Simulation summary

crystal, case, theory, remark, net growth per cycle (GPC) of Rh at 300 °C [atoms/nm²]
Rh(EtCp)(chd)/purge/N₂H₄/purge sequence for thermal Rh ALD on Rh(111), "doses: 10 Pa for 2 s then 100 Pa for 10 s, with 5 s purges, chd: 1,3-cyclohexadiene", a mean-field microkinetic model on optB88-vdW//rev-vdW-DF2 (worse than guessing on published processes), "this model missed its lab check; the model has no sink for the precursor's carbon, so any that stays limits growth; no growth of Rh, with solid C favoured; that may be false, as this functional puts deposition too far uphill; not yet steady", 0.00